Within DFT (PBEsol), Co6BSiGe in P-6 is found to have a mixing energy relative to Co6BSi2 and Co6BGe2 in the P-62m structure of 1.918 meV/atom.